According to GGA-PBEsol, He interstitial at the 1/2⟨110⟩ edge dislocation in Cu (space group No. 225) (b = 1/2⟨110⟩, line direction ⟨112⟩, slip plane (111), defect spacing of 8.7 Å along the line) has a He nearest-neighbour distance at the dislocation core of 1.82 Å, a Loewdin partial charge of the helium atom at the dislocation core of 0.06 e, a lowest-energy site to core center distance of 3.6 Å and an excess Voronoi cell volume at its preferred segregation site in the solute-free core of 3.8 %. At the GGA-PBEsol level, helium interstitial at a screw dislocation with Burgers vector b = 1/2⟨111⟩ in W (space group No. 229) (Burgers vector b = 1/2⟨111⟩, ξ = ⟨111⟩, linear defect density of 1 per 8.2 Å) shows a He nearest-neighbour distance at the dislocation core of 1.72 Å, a Loewdin partial charge of the helium atom at the dislocation core of 0.24 e, a lowest-energy site to core center distance of 1.2 Å and an excess Voronoi cell volume at its preferred segregation site in the solute-free core of 2.8 %. According to GGA-PBEsol, interstitial helium atom at the 71° 1/2⟨111⟩ dislocation (mixed character) in Mo (space group No. 229) (b = 1/2⟨111⟩, line direction ⟨111⟩, slip plane (110), defect spacing of 8.1 Å along the line) has a nearest-neighbor distance of He in the bulk of 1.9 Å and a Lowdin charge of He, bulk of 0.23 e.